First-principles data

Formula; Symmetry; Functional; Result
PbBi2NiO6; R3; r2SCAN+U; "average QTAIM charge of Pb 2.06 e; average QTAIM charge of Bi 1.92 e; average QTAIM charge of Ni 1.36 e; average QTAIM charge of O -1.21 e"
ZrCo4Zn8; I4/mmm; r2SCAN meta-GGA; "average QTAIM charge of Zr 1.59 e; average QTAIM charge of Co -0.30 e; average QTAIM charge of Zn -0.05 e"
La6MgNi2; Immm; r2SCAN meta-GGA; "average QTAIM charge of La 0.64 e; average QTAIM charge of Mg -0.53 e; average QTAIM charge of Ni -1.64 e"
Ni2IrZn; Cmmm; r2SCAN meta-GGA; "average QTAIM charge of Ni 0.07 e; average QTAIM charge of Ir -0.56 e; average QTAIM charge of Zn 0.42 e"
ScNiIrSi3; I4/mmm; r2SCAN meta-GGA; "average QTAIM charge of Sc 1.66 e; average QTAIM charge of Ni -1.20 e; average QTAIM charge of Ir -1.66 e; average QTAIM charge of Si 0.40 e"
Ti4Co7Sn6; R-3m; r2SCAN meta-GGA; "average QTAIM charge of Ti 1.32 e; average QTAIM charge of Co -0.49 e; average QTAIM charge of Sn -0.31 e"
WFe2Zn; Fm-3m; r2SCAN meta-GGA; "average QTAIM charge of W 0.11 e; average QTAIM charge of Fe -0.06 e; average QTAIM charge of Zn 0.01 e"
Ba2SiSe2S2; P21/m; r2SCAN+rVV10; "average QTAIM charge of Ba 1.50 e; average QTAIM charge of Si 2.49 e; average QTAIM charge of Se -1.30 e; average QTAIM charge of S -1.45 e"
GaAl2Te3; C2/m; r2SCAN+rVV10; "average QTAIM charge of Ga 0.02 e; average QTAIM charge of Te -1.07 e"
Ba2Zn3In; Fmmm; r2SCAN meta-GGA; "average QTAIM charge of Ba 1.21 e; average QTAIM charge of Zn -0.52 e; average QTAIM charge of In -0.86 e"
SrPdGe; P21/c; r2SCAN meta-GGA; "average QTAIM charge of Sr 1.39 e; average QTAIM charge of Pd -0.90 e; average QTAIM charge of Ge -0.49 e"
Ba4SrAl6; P-6m2; r2SCAN meta-GGA; "average QTAIM charge of Ba 1.03 e; average QTAIM charge of Sr 1.24 e; average QTAIM charge of Al -0.90 e"
C18H18N4NiO6; P-1; r2SCAN+rVV10; "average QTAIM charge of N -1.33 e; average QTAIM charge of H 0.25 e; average QTAIM charge of Ni 1.34 e; average QTAIM charge of C 0.39 e; average QTAIM charge of O -1.25 e"
Hf6IrSb2; P-62m; r2SCAN meta-GGA; "average QTAIM charge of Hf 1.09 e; average QTAIM charge of Ir -2.83 e; average QTAIM charge of Sb -1.86 e"
MgHfPt2Al2; P-3m1; r2SCAN meta-GGA; "average QTAIM charge of Mg 1.61 e; average QTAIM charge of Hf 1.68 e; average QTAIM charge of Pt -3.33 e; average QTAIM charge of Al 1.68 e"
AuGa2Te4; P-42m; r2SCAN+rVV10; "average QTAIM charge of Au -0.27 e; average QTAIM charge of Ga 0.67 e; average QTAIM charge of Te -0.27 e"
Sc3Co2RuSn3; P-62m; r2SCAN meta-GGA; "average QTAIM charge of Sc 1.50 e; average QTAIM charge of Co -1.03 e; average QTAIM charge of Ru -1.09 e; average QTAIM charge of Sn -0.45 e"
FeSb2; Pnnm; r2SCAN meta-GGA; "average QTAIM charge of Fe 0.10 e; average QTAIM charge of Sb -0.05 e"
La2ScPd4Sb3; P-4m2; r2SCAN meta-GGA; "average QTAIM charge of La 1.56 e; average QTAIM charge of Sc 1.51 e; average QTAIM charge of Pd -0.89 e; average QTAIM charge of Sb -0.35 e"
ZrTi2Cu; P4/mmm; r2SCAN meta-GGA; "average QTAIM charge of Zr 0.13 e; average QTAIM charge of Ti 0.67 e; average QTAIM charge of Cu -1.32 e"
CaCuGeO4·H2O; P21/c; r2SCAN+U; "average QTAIM charge of Ca 1.64 e; average QTAIM charge of Cu 1.20 e; average QTAIM charge of Ge 2.43 e; average QTAIM charge of O -1.31 e; average QTAIM charge of H 0.63 e"
YMg4Cu; Cmmm; r2SCAN meta-GGA; "average QTAIM charge of Y 1.48 e; average QTAIM charge of Mg 0.41 e; average QTAIM charge of Cu -3.11 e"
CeCr2Si2C; P4/mmm; r2SCAN meta-GGA; "average QTAIM charge of Ce 1.50 e; average QTAIM charge of Cr 0.79 e; average QTAIM charge of Si -0.79 e; average QTAIM charge of C -1.48 e"
Sr3Ag7Ga2; R-3m; r2SCAN meta-GGA; "average QTAIM charge of Sr 1.33 e; average QTAIM charge of Ag -0.56 e; average QTAIM charge of Ga -0.02 e"
CaZnGa4; Cmcm; r2SCAN meta-GGA; "average QTAIM charge of Ca 1.35 e; average QTAIM charge of Zn -0.19 e; average QTAIM charge of Ga -0.29 e"
Li2EuGeO2S2; C2; r2SCAN meta-GGA; "average QTAIM charge of Li 0.90 e; average QTAIM charge of Eu 1.55 e; average QTAIM charge of Ge 1.92 e; average QTAIM charge of O -1.43 e; average QTAIM charge of S -1.20 e"
NaLi2InBr6; R3; r2SCAN+rVV10; "average QTAIM charge of Na 0.87 e; average QTAIM charge of Li 0.91 e; average QTAIM charge of In 1.55 e; average QTAIM charge of Br -0.71 e"
EuBrCl; Pnma; r2SCAN+rVV10; "average QTAIM charge of Eu 1.57 e; average QTAIM charge of Br -0.77 e; average QTAIM charge of Cl -0.80 e"
PdPtZn3Sn2; P63/mmc; r2SCAN meta-GGA; "average QTAIM charge of Pd -0.85 e; average QTAIM charge of Pt -1.29 e; average QTAIM charge of Zn 0.38 e; average QTAIM charge of Sn 0.50 e"
CaY; P-3m1; r2SCAN meta-GGA; "average QTAIM charge of Ca 0.65 e; average QTAIM charge of Y -0.65 e"
Ti7As4; C2/m; r2SCAN meta-GGA; "average QTAIM charge of Ti 1.06 e; average QTAIM charge of As -1.85 e"
Hf2ZrZn9; R-3m; r2SCAN meta-GGA; "average QTAIM charge of Hf 1.23 e; average QTAIM charge of Zr 1.35 e; average QTAIM charge of Zn -0.42 e"